According to r2SCAN+U+rVV10, nickel selenite (C2/m) has a ⟨V_Bader⟩(Ni) of 9.5 Å³, a ⟨V_Bader⟩(Se) of 15.4 Å³ and a ⟨V_Bader⟩(O) of 13.3 Å³. According to r2SCAN+rVV10, AlZrBr7 (Pc) has a V/N of 35.7 Å³ per atom. According to r2SCAN+rVV10, FrBaNbS4 (P2_1/m) has a ⟨V_Bader⟩(Fr) of 43.2 Å³, a ⟨V_Bader⟩(Ba) of 27.1 Å³, a ⟨V_Bader⟩(Nb) of 14.1 Å³ and a ⟨V_Bader⟩(S) of 35.2 Å³. At the r2SCAN+U level, Sr2Fe(CO3)F5 (P2_1/c) shows a 2p orbital population per F atom (occupied states) of 5.7 and a centre of gravity of the occupied F 2p states with respect to the top of the valence band of -3.34 eV.